First-principles data

F_i point defect near the interface of a-HfO2 on a-InGa3Zn2O8, site in a-InGa3Zn2O8 at 5.4 Å from interface no. 1, bound to 1 Ga in the +1 state and to 2 Zn in the -1 state / TASK (remark: one site in one model; one charge is only metastable; the glass itself may hold the carrier; the same calculation in HSE06 missed its lab check) / ε(0/-1) − E_VBM, a-InGa3Zn2O8: -0.34 eV
copper substituting for gallium near the interface of amorphous Al2O3 on amorphous InGa3Zn2O8, 0.4 Å from interface 1 in a-InGa3Zn2O8, coordinated by 4 O / HSE (remark: one site in one model; a metastable level; the glass itself may hold the carrier; includes a wider rearrangement of the stack; involves a charge at which the stack's own anions bond to each other; not converged with the cell's size; an unsure charge correction; a broken-symmetry spin state; its depth differs with its charge) / ε(+4/+3) − E_VBM, a-InGa3Zn2O8: 2.42 eV / EC − Et (+4/+3, a-InGa3Zn2O8): 0.45 eV / ε(+4/+3) − E_VBM, a-Al2O3: 2.16 eV / EC − Et (+4/+3, a-Al2O3): 3.28 eV